With HISS, we obtain for defect complex of an oxygen vacancy and an added nitrogen atom near the a-HfO2/a-In3GaZn2O8 heterointerface (a-HfO2 side of interface 2, d = 0.0 Å) (remark: one site in one model; includes a wider rearrangement of the stack; the same calculation in HSE06 missed its lab check) a transition level above valence band of amorphous In3GaZn2O8 (+4/+3) of 1.60 eV and a transition level above valence band of amorphous In3GaZn2O8 (+3/+2) of 1.82 eV.
With TASK, we obtain for oxygen vacancy (V_O) close to the interface between amorphous Al2O3 and amorphous In3GaZn2O8 (d = 0.6 Å from interface 2 into a-In3GaZn2O8, first shell 1 Al / 1 Ga / 1 In) (remark: one site in one model; a metastable level in HSE06; the glass itself may hold the carrier; the same calculation in HSE06 missed its lab check) a transition level above valence band of amorphous In3GaZn2O8 (+1/0) of 1.15 eV.